Simulation summary

r2SCAN predicts that Zn3CdGa2N2O4 (P1) (-1.5% uniaxial strain along [100]) has a maximum distance from N to its first-shell neighbors of 2.173 Å and a mean lateral strain ε_lat of 0.455 %.
vdW-DF-cx gives monoclinic Pt₃CrTe₈ (C2/m, No. 12) (remark: doubtful: it includes the strain energy of another functional's geometry) a ΔE_f of -0.24 eV atom⁻¹.
PET-OMAD-S (machine-learned potential) gives Sc5Pt4Li (P4/mmm) (-0.8% biaxial strain in the (001) plane) a strain energy E_s of 0.949 meV atom⁻¹ and an avg. in-plane stress (+ = tension) of -1.052 GPa.
SCAN predicts that tetragonal Ge₂Cd₂STe₃ (P4/mmm, No. 123) has a DOS within ~0.2 eV of E_F of 0.199 states/eV per atom.
mBEEF predicts that cubic Zn₃CoCa (Pm3̄m, No. 221) (at 15 gigapascals) has a DOS within ~0.2 eV of E_F of 0.357 states/eV per atom.
r2SCAN+D3(BJ) gives CSe2 (P42/mnm) (started as P42/mnm) a volume of 30.7 Å³/atom.
GAM predicts that monoclinic MoLaN₃ (P2₁/m, No. 11) ((001) biaxial strain, ε = +1%) (remark: doubtful) has a hole conductivity effective mass (directional harmonic mean) of 1.714 m_0.
PET-OMat-S (machine-learned potential) gives rhombohedral Mn₂SbBi (R3̄m, No. 166) a lowest ω_opt(Γ) (< 0 if imaginary) of 81.85 cm-1.
vdW-DF-cx gives hexagonal HfNi₆Ge₄ (P6̄m2, No. 187) a volume of 12.9 Å³/atom.
r2SCAN+D4+SOC predicts that monoclinic Al₃BN₂Sb₂ (Pm, No. 6) has a DOS within ~0.2 eV of E_F of 0.231 states/eV per atom.
LDA predicts that orthorhombic PtK₂I₃Br (Amm2, No. 38) has a ΔE_f of -1.32 eV atom⁻¹.
PBEsol predicts that hexagonal PdCo₃ (P6̄m2, No. 187) (with the lattice vectors of Co₃Ni) has a magnetization M of 1.26 Bohr magnetons per atom.